lanthanum titanium scandium oxide (La₃TiSc₂O₉) in Cmmm, #65 / WC / mean atomic volume: 12.8 Å3/atom
Ga₃PAs₂ in P3m1, #156 / PBEsol / mean atomic volume: 21.8 Å3/atom
potassium silver lutetium chloride (K₂AgLuCl₆) in Fm-3m, #225, at 2 GPa / PET-OMat-S (machine-learned potential) / mean atomic volume: 27.8 Å3/atom
L12 LaTl3 in Pm-3m / PBE / mean atomic volume: 29.4 Å3/atom